| crystal | symmetry | system | method | result |
|---|---|---|---|---|
| Mo3Si4Ti3 | #38 | - | PET-OMAD-S (machine-learned potential) | arithmetic mean of the Voigt and Reuss shear moduli 108.9 GPa; Young's modulus E in the Hill approximation 272.6 GPa; Poisson's ratio (Voigt–Reuss–Hill average) 0.252; longitudinal sound velocity vl (polycrystalline) 7.212 km s⁻¹; polycrystalline shear wave velocity 4.155 km s⁻¹; θD from elastic constants 565.7 K |
| CeFeGe3 | #107 | under uniaxial strain of -1% in the [001] direction | rSCAN | elastic strain energy 1.038 meV per atom; uniaxial stress σ (positive in tension) -1.450 GPa |